{"compound": "amorphous HfO2 with 6.7 OH per nm²", "system": "reaction [C5H7O2]* + Hf(MeCp)2Me(OMe) → Me* + [C5H7O2]Hf(MeCp)2(OMe)* (Hf(MeCp)2Me(OMe) = methoxo(methyl)bis(methylcyclopentadienyl)hafnium) at a full inhibitor layer of acetylacetone (enol) (bound by Hacac + OH* → C5H7O2* + H2O; 3.3 per nm²), 1.19 nm² cell, gas at 10 Pa", "method": "transition-state theory on r2SCAN+rVV10", "remark": "not checked against measurements; an unconfirmed saddle; one patch of a glass that a learned potential made; with estimated vibrations", "Arrhenius activation energy at 250 °C, relative to the adsorbed state [eV]": 2.10, "log10 of the prefactor of the reaction from the adsorbed state in s⁻¹ at 250 °C": 10.8, "log10(k/s⁻¹) from the adsorbed state at 250 °C": -9.4, "log10 of the site-normalised forward rate (s⁻¹) at 250 °C, reverse step neglected": -18.0}
{"compound": "Si(CH₃)(N(CH₃)₂) on Mo(110)", "method": "RPBE//rev-vdW-DF2", "remark": "the same calculation in rev-vdW-DF2 missed its lab check", "formation energy relative to CH₄(g), SiH₄(g), NH₃(g) and H₂(g) [eV]": 1.47}
{"compound": "initially unpassivated InP(110) with chlorine adsorbed to an areal density of 5.4 atoms/nm²", "system": "reaction HCl(g) → Cl(surface) + 1/2 H2(g), 1.47 nm² cell", "method": "r2SCAN+rVV10", "remark": "this method missed its lab check on metals; a rebuilt layer, which a real surface needn't reach", "cumulative average reaction energy up to this coverage, starting from zero [eV]": -1.02}
{"compound": "bare Pt(111)", "system": "reaction BuSH → SBu* + H* (by S-H scission; BuSH = butanethiol), 1.07 nm² cell", "method": "r2SCAN+rVV10", "remark": "its electronic state is in doubt", "Bader net atomic charge of the reacting Pt at the saddle point [e]": 0.04, "Bader net atomic charge of the reacting S at the saddle point [e]": -0.03, "Bader net atomic charge of the reacting H at the saddle point [e]": 0.10}
{"compound": "Co(Me-amd)2 adsorbed on Co/Si-terminated CoSi(100) precovered with 6.4 Cl per nm²", "system": "1.56 nm² cell, Me-amd: N,N'-dimethylacetamidinate", "method": "optB88-vdW//rev-vdW-DF2", "remark": "the same calculation in rev-vdW-DF2 missed its lab check on clean surfaces", "chemisorption or physisorption energy (negative if bound) [eV]": -2.64}
{"compound": "gas-phase reaction Pt(allyl)2 → Pt(allyl) + allyl", "method": "CCSD(T)//PBE0-D3(BJ)", "remark": "not checked against measurements; the program warned about an electronic state", "bond dissociation enthalpy at 298 K [kJ/mol]": 399.6}
{"compound": "OH-terminated α-cristobalite SiO₂(101) bearing 4.9 single Si–OH groups per square nanometer", "system": "Al atom (in C6H19AlN3; bonded to 3 N, and to O of the surface) of reacted Al(NMe2)3 (turned into C6H19AlN3 (with H from the slab, on O)), coverage 0.61 per nm²", "method": "PBEsol ΔSCF on r2SCAN+rVV10 geometries", "remark": "not checked against measurements; other products may be lower", "core-level Al 2p3/2 binding-energy shift (relative to Al bonded to 3 N in gaseous Al(NMe2)3) [eV]": 0.32}
{"compound": "diamond cubic Si", "space_group": "Fd-3m", "system": "C on Si's site next to N on Si's site, charge 0, spin 1/2, about C3v symmetry, nucleus: Si with 4 Si at 2.35 to 2.36 Å, 4.03 Å from the atom with the most spin, mean of 3 alike", "method": "r2SCAN on HSE06 geometries", "remark": "sensitive to the k-mesh", "Voronoi spin population of the atom [electrons]": 0.001}
{"compound": "amorphous form of InGaZnO₄", "system": "O atom (bonded to 2 Ga and 2 Zn; 2.68 Å from the defect) at an O vacancy holding one H (charge +1; as H on metal; the missing O was bonded to 2 Ga and 1 Zn; nearest metals Zn at 2.2 Å, Ga at 2.2 Å, Ga at 2.4 Å, Zn at 2.8 Å and Ga at 3.2 Å)", "method": "LAK on r2SCAN geometries", "remark": "such values missed their lab check; a learned potential made the glass", "¹⁷O NMR quadrupolar coupling parameter C_Q [MHz]": -2.81}
{"compound": "reaction Al(CH3CH(CH3)O)(N(CH3)2)* → Al(N(CH3)2)* + CH3CH(CH3)O* on Al-terminated γ-TiAl(110)", "method": "rev-vdW-DF2", "d(Al–O) at the transition state for the bond being cleaved [Å]": 2.90, "ν_imag of the transition state (magnitude, slab frozen) [cm-1]": 55, "net Bader charge of the adsorbate at the transition state [e]": -1.42, "zero-point energy correction to the forward activation energy [eV]": -0.05}
{"compound": "a single Cu adatom on Cu(111)", "system": "unreacted with the surface", "method": "r2SCAN+rVV10", "remark": "this method missed its lab check", "adatom binding energy E_b, free-atom reference (positive = bound) [eV]": 3.19}
{"compound": "amorphous Al2O3 with 7.2 OH per nm²", "system": "SiH4 adsorbed, 1.11 nm² cell", "method": "r2SCAN+rVV10", "remark": "not checked against measurements; includes a surface proton's move; one patch of a glass that a learned potential made; the slab has a lower form", "molecular adsorption energy (negative if bound) [eV]": -0.46}